Within LAK on r2SCAN geometries, the 108 O atoms in amorphous indium gallium oxide with an atomic In:Ga ratio of 3:1 (no defects, quench #2) (remark: such values missed their lab check; a learned potential made the glass) is found to have an overall mean magnitude of the ¹⁷O NMR quadrupolar coupling C_Q of 3.43 MHz, an average absolute nuclear quadrupole coupling constant (C_Q) of ¹⁷O for the 53 sites with 3-fold metal coordination of 4.41 MHz and an average absolute nuclear quadrupole coupling constant (C_Q) of ¹⁷O for the 55 sites with 4-fold metal coordination of 2.48 MHz.
wurtzite GaN with Ca on 16.7% of the cation sites and Si on 16.7% of the cation sites ((0001) film at -2% biaxial strain, one quasi-random Ga32Ca8Si8N48 cell) was studied in HSE06 on r2SCAN+rVV10 geometries (remark: this method missed its lab check), where its calculated band gap (counting any defect levels) equals 2.74 eV.
The initial uptake of (2,4-dimethylpentadienyl)(ethylcyclopentadienyl)ruthenium with no inhibitor on clean Ru(0001) compared with amorphous SiO2 with an OH density of 4.1 nm⁻² (at 10 Pa precursor) was studied in transition-state theory on rev-vdW-DF2//r2SCAN+rVV10 (no better than guessing on published processes) (remark: this method missed its lab check on sticking probabilities; first steps on ideal surfaces, not a film's selectivity; one patch of a glass that a learned potential made; the limits are for a further step that takes 1 s or no time; the slab has a lower form; this approach missed its lab check on selectivity; uptake on Ru(0001) may be too high; uptake on SiO2 is rough), where its lower bound on log10(r_uptake on Ru(0001) / r_uptake on SiO2) at 150 °C equals 0.1 and its upper limit of log10 of the uptake rate on Ru(0001) over that on SiO2 at 150 °C equals 9.6.
Within LDA, tetragonal Hf0.5Zr0.5O2:Gd,Ta (P42/nmc, 12.5% Gd and 12.5% Ta relative to all cations) (zero external stress, random alloy modelled by one Hf12Zr12Gd4Ta4O64 SQS) (remark: the same calculation in r2SCAN+rVV10 missed its lab check) is found to have a ⟨ε^S⟩, static relative permittivity of 34.3, a smallest eigenvalue of the static ε_r tensor at zero strain change of 25.2, an intermediate principal static dielectric constant at constant strain of 37.8 and a largest eigenvalue of the static dielectric tensor at fixed strain of 39.9.
the electron-induced heterolytic dissociation W(CO)4(N2) → W(CO)4⁻ + N2⁺ in the gas phase was studied in PBE0-D3(BJ)//ωB97X-D3(BJ) (remark: not checked against measurements), where its thermodynamic threshold energy at 0 K equals 14.80 eV.
the gas-phase electron-impact dissociative ionization e + GeH(OH)2 → GeH(OH)⁺ + OH + 2e was studied in PBE0-D3(BJ)//ωB97X-D3(BJ) (remark: not checked against measurements), where its thermodynamic threshold energy at 0 K equals 11.69 eV.
Within LDA, polar orthorhombic (Pca21) Hf0.5Zr0.5O2 with In on 3.12% of the cation sites and Ta on 3.12% of the cation sites (stress-free, one quasi-random Hf15Zr15InTaO64 cell, single domain, axis 1 the long one and 3 along the polarization as counted from fluorite) (remark: not checked against measurements) is found to have a second-order elastic constant C11 of 408 GPa, a second-order elastic constant C22 of 403 GPa, a second-order elastic constant C33 of 384 GPa, a second-order elastic constant C23 of 137 GPa, a second-order elastic constant C13 of 129 GPa and a second-order elastic constant C12 of 167 GPa.
An inhibitor layer of FC6H4NH2 (bound by FC6H4NH2 + OH* → C6H5NF* + H2O) on amorphous SiO2 with 4.1 OH per nm² (1.45 nm² cell) was studied in HSE06-D3(BJ)//r2SCAN+rVV10 (remark: r2SCAN+rVV10 missed its lab check on layers' densities and losses; one patch of a glass that a learned potential made; the slab has a lower form; this layer may not form), where its ΔE_rxn per added molecule, 0 → 0.7 nm⁻² equals -0.11 eV, its ΔE_rxn per added molecule, 0.7 → 1.4 nm⁻² equals 0.04 eV, its ΔE_rxn per added molecule, 1.4 → 2.1 nm⁻² equals -0.06 eV and its ΔE_rxn per added molecule, 2.1 → 2.8 nm⁻² equals 0.21 eV.
γ-ZrH was studied in optB88-vdW//rev-vdW-DF2 (remark: not checked against measurements), where its harmonic ΔG of formation from Zr(s) + H2(g) at 200 °C and 1 bar H2 equals -0.256 eV atom⁻¹, its harmonic ΔG of formation from Zr(s) + H2(g) at 300 °C and 1 bar H2 equals -0.219 eV atom⁻¹ and its harmonic ΔG of formation from Zr(s) + H2(g) at 400 °C and 1 bar H2 equals -0.181 eV atom⁻¹.
Within rev-vdW-DF2, the reaction BO* → B* + O* on Mo(321) is found to have a length of the breaking B-O bond in the transition state of 2.10 Å, an imaginary frequency of the transition state (magnitude, rigid slab) of 330 cm^-1, a q_Bader(ads) at the TS of -1.46 e and a ΔE_ZPE‡ for the forward reaction of -0.03 eV.
Within optB88-vdW//rev-vdW-DF2, AlH3Cl surface species on an Al3Ta(110) slab with aluminum termination (remark: the same calculation in rev-vdW-DF2 missed its lab check) is found to have a formation energy referenced to solid Al and gas-phase HCl and H2 of -2.50 eV.
Within PBEsol on HSE06 geometries, the vacancy-Sn pair (V_Ga–Sn_Ga) in InGaZnO4 (space group P2/m, monoclinic) (Ga and Zn ordered in rows, charge -1, spin 1/2, about C1 symmetry, nucleus: O with 3 In at 2.09 to 2.11 Å, 3.17 Å from the atom with the most spin) (remark: this charge is never the stable one) is found to have an isotropic hyperfine parameter a for ¹⁷O of -5.91 MHz, a ¹⁷O anisotropic hfi parameter (A∥ − a)/2 of -10.6 MHz, a ¹⁷O quadrupole coupling constant of 2.30 MHz and a local spin population from Voronoi analysis of 0.071 electrons.
Within LAK + Boltzmann transport with a constant mean free path, HfRuSb (space group F-43m) (r2SCAN structure) (remark: not checked against measurements) is found to have a relative resistivity change in a transverse magnetic field (orbital effect, averaged over three axes, B times mean free path of 100 T nm) of 0.48 %, a relative resistivity change in a transverse magnetic field (orbital effect, averaged over three axes, B times mean free path of 1000 T nm) of 20 %, a relative resistivity change from orbital motion in a longitudinal magnetic field, averaged over three axes at Bℓ = 100 T nm of 0.35 % and a relative resistivity change from orbital motion in a longitudinal magnetic field, averaged over three axes at Bℓ = 1000 T nm of 14 %.
a vacancy on an O site in a stack of amorphous Al2O3 with TiN(001) electrodes on both sides (within the amorphous Al2O3 layer, d = 3.5 Å from the electrode's outermost plane, interface 2, 3 Al neighbours, 8.6×10¹³ cm^-2) was studied in HSE06 (remark: one site in one model; not checked against measurements), where its E_f at the electrode's E_F (O2 molecule reference) equals 6.08 eV, its energy change for transferring the O from this site into the electrode in place of an inner N, which shifts towards or into the interface (negative when favourable) equals 6.94 eV, its energy change on transferring O from this site to a pre-existing N vacancy in the gate metal (negative if favorable) equals 2.06 eV and its energy change on moving this site's O atom to the closer interface (negative if energetically favorable) equals 1.83 eV.
a tetragonal BaTiO3(001) thin film (space group P4mm) with silver (001) top and bottom electrodes shorted together (17 cation planes thick, ending in TiO2, fcc Ag strained to fit the film, abrupt single-domain model) was studied in r2SCAN+rVV10 (remark: not checked against measurements; sensitive to the k-mesh; sensitive to spin; carriers spilled into the film in r2SCAN+rVV10, so barriers and fields reflect a pinned band edge, not the interface), where its electric displacement at the centre of the film equals 20.2 μC cm⁻².
Within HSE06 ΔSCF on r2SCAN+rVV10 geometries, an N atom (in C6H18HfN3; bonded to 2 C and Hf; accepting an H bond from O; one of 3 alike) of the adsorbed product of the step O-H* + Hf(NMe2)4 → O-Hf(NMe2)3* + HNMe2 on OH-terminated bixbyite In2O3(111) with a bridging OH density of 3.4 nm⁻² (coverage = 0.56/nm2) (remark: not checked against measurements; the product may have lower forms) is found to have a core-level shift (CLS) of N 1s referenced to the N atom with 2 C and one Hf as nearest neighbors in an isolated Hf(NMe2)4 molecule of -1.18 eV.
wurtzite GaN with Zn on 8.33% of the cation sites and Zr on 8.33% of the cation sites ((0001) film at -2% biaxial strain, one quasi-random Ga40Zn4Zr4N48 cell) was studied in LDA (remark: not checked against measurements), where its ε_11^S (static, ⊥ c) equals 10.24 and its c-axis static dielectric constant, strain-clamped equals 12.37.
Within r2SCAN-D4/SMD//B3LYP-D4, HF2⁻-induced splitting of SiH(GeH3)(OH)-GeH3 (SiGe model cluster) at its Si–Ge bond under aqueous conditions (1 M etchant, 3 more waters treated explicitly, associative channel) (remark: this method missed its lab check) is found to have a Gibbs free energy of the reactant complex relative to the separated reactants at 25 °C of 13.4 kJ/mol, a ΔG_TS1 relative to the sum of the isolated reactants (Si–F bond making, T = 25 °C) of 42.6 kJ/mol, a Gibbs free energy of the first intermediate (adduct) relative to the separated reactants at 25 °C of 35.1 kJ/mol, a Gibbs free energy of TS2 (Si–Ge bond cleavage) relative to the separated reactants at 25 °C of 43.3 kJ/mol, a relative free energy of the bond-cleaved second intermediate bearing a new group on its center (25 °C, sum of isolated reactants set to zero) of 39.7 kJ/mol and a ΔG‡ for Si-F bond formation via TS3 measured from the separated reactants at 25 °C of 44.8 kJ/mol.
Within CCSD(T)//PBE0-D3(BJ), the gas-phase reaction WCl5(OtBu) → WCl5 + OtBu (remark: not checked against measurements; spin-orbit coupling is treated only roughly) is found to have a bond dissociation enthalpy (BDE) at 298 K of 297.7 kJ/mol.
Within HSE06 on r2SCAN geometries, an O atom (bonded to 2 Ga and 1 Zn; 3.05 Å from the defect) at an O vacancy holding two H (charge +2; as one H on metal and a hydroxyl; the missing O was bonded to 3 Ga; nearest metals Ga at 1.6 Å, Ga at 2.0 Å, Ga at 2.3 Å, Zn at 3.1 Å and Ga at 3.2 Å) in amorphous gallium zinc oxide with an atomic Ga:Zn ratio of 2:1 (remark: such values missed their lab check; a learned potential made the glass) is found to have a ¹⁷O quadrupole coupling constant (C_Q) of 4.84 MHz.
Within HSE06, W on Hf's site in monoclinic HfO2 (space group P21/c) (net spin 1 μB at charge +1 and 2 μB at charge 0) (remark: the host also self-traps holes; from an extrapolated curve; such barriers missed their lab check, and real ones can be far lower) is found to have a ΔE_b for hole capture, q = 0 (classical, from potential energy curves along the configuration coordinate) of 1.93 eV.
MoO2(HBr)(NH) on Mo/N-terminated β-Mo2N(001) was studied in RPBE//rev-vdW-DF2 (remark: the same calculation in rev-vdW-DF2 missed its lab check; some starts fell apart, so it may be short-lived), where its reaction energy of formation from solid molybdenum and the gases HBr, NH3, H2O and H2 equals -1.42 eV.
Within rev-vdW-DF2, Sb-doped ferromagnetic Co(0001) (one Co site substituted, 1.9 Å below the surface) (remark: this method missed its lab check on pure metals) is found to have an E_f(Sb_Co) vs. SbH3(g) − 3/2 H2(g) and FM solid Co of -0.40 eV and an energy of segregation from the corresponding site 4.0 Å deep to this site (negative if favorable) of 0.24 eV.
Within transition-state theory on optB88-vdW//r2SCAN+rVV10, the reaction Si-H* + PCl3 → Si-Cl* + PHCl2 on H–Si(110) (every top-layer Si singly H-terminated) (1.25 nm² slab cell, gas phase at 10 Pa) (remark: r2SCAN+rVV10 missed its lab check on sticking probabilities) is found to have an Arrhenius activation energy at 250 °C, relative to the adsorbed state of 1.82 eV, a base-10 logarithm of the unimolecular rate constant from the adsorbed state in s⁻¹ at 250 °C of -5.4, a log k_b (base 10, backward reaction, s⁻¹) at 250 °C of -10.3 and a log10 of the reactive sticking probability at 250 °C of -18.4.